Calculated properties

compound, symmetry, case, theory, remark, result
Si, -, "substitutional Pt dopant next to an interstitial C atom (Pt_Si–Cᵢ), charge +1, spin 1/2, about Cs symmetry, nucleus: Si with 4 Si at 2.34 to 2.37 Å, 3.43 Å from the atom with the most spin, mean of 2 alike", PBEsol on HSE06 geometries, -, local spin population from Voronoi analysis 0.029 electrons
single gas-phase pair of neutral Sr and Mo atoms, -, lowest of the calculated electronic states, scalar-relativistic r2SCAN, -, energy of the HOMO with the atoms 2.4 Å apart -2.99 eV; energy of the HOMO with the atoms 2.6 Å apart -2.57 eV; energy of the HOMO with the atoms 2.8 Å apart -3.19 eV; energy of the HOMO with the atoms 3 Å apart -3.24 eV
HfZrO₄, Pc, "interstitial Na diffusion, an ordered alloy, path: the lowest for long-range travel along one line, charge +1", HSE06, a rival form or path lies close; not checked against measurements, "lowest principal component of the activation elastic dipole tensor, transition state minus the orientation average of the ground state (positive if the crystal expands) -7.0 eV; ΔP2 (ΔP1 ≤ ΔP2 ≤ ΔP3), principal values of the saddle-point elastic dipole minus the orientation-averaged ground-state dipole, positive = expansive 3.7 eV; largest principal value of the saddle-point elastic dipole tensor relative to the orientationally averaged ground-state dipole tensor (positive for lattice expansion) 21.0 eV"
a-InGaZnO (In:Ga:Zn = 5:1:3), -, "Zn atom (bonded to 3 O; 3.01 Å from the defect) at interstitial H (charge +1; as a hydroxyl; nearest metals Zn at 2.3 Å, In at 2.6 Å, In at 2.7 Å, In at 2.7 Å and Zn at 3.0 Å)", LAK on r2SCAN geometries, such values missed their lab check; a learned potential made the glass, zinc-67 quadrupolar coupling C_Q 55.6 MHz